Simulation summary

When RuSe2 (space group P21/m) is calculated with HSE, the computed Eg (direct) is 1.04 eV. We ran rev-vdW-DF2 on SnH4 (tin tetrahydride) (space group P-3m1, no. 164) and found that its computed E_gap is 0.00 eV.